With r2SCAN, we obtain for F-doped amorphous Ga-Zn-O (one F_O, Ga:Zn = 1:5) (O site with Ga–O = 1.87 Å and Zn–O = 2.02, 2.03, 2.12 Å before defect formation) (remark: a learned potential made the glass; not checked against measurements; one site in one model; includes a lasting rearrangement of the glass) a Fermi level, counted upwards from the conduction band minimum, at which the ion takes two electrons and parts into a neutral O vacancy and a distant ion (charge +1) of 0.84 eV.
Calculations on the Cl_O defect in amorphous InGaZnO₄ with a low mass density of 4.75 g cm⁻³ (at an O site with original bond lengths of 1.95, 2.00 and 2.05 Å (Zn–O) and 2.06 Å (In–O)) with HSE06 (relaxed in HSE06) (remark: a learned potential made the glass; not checked against measurements; one site in one model; includes a lasting rearrangement of the glass) yield a Fermi level, counted upwards from the conduction band minimum, at which the ion takes two electrons and parts into a neutral O vacancy and a distant ion (charge +1) of 0.05 eV.
Calculations on F-doped amorphous In-Zn-O (one F_O, In:Zn = 1:3) (site: O, original bond lengths: O–Zn 1.92 and 2.15 Å, O–In 2.17 and 2.43 Å) with HISS (remark: a learned potential made the glass; not checked against measurements; one site in one model) yield a Fermi level, counted upwards from the conduction band minimum, at which the ion takes two electrons and parts into a neutral O vacancy and a distant ion (charge +1) of 0.57 eV.
Calculations on F-doped amorphous In-Ga-O (one F_O, In:Ga = 2:1) (first shell of the O site before the defect is introduced: Ga at 1.81 Å, In at 2.14 and 2.28 Å) with HSE06 (relaxed in HSE06) (remark: a learned potential made the glass; not checked against measurements; one site in one model) yield a Fermi level, counted upwards from the conduction band minimum, at which the ion takes two electrons and parts into a neutral O vacancy and a distant ion (charge +1) of 0.93 eV.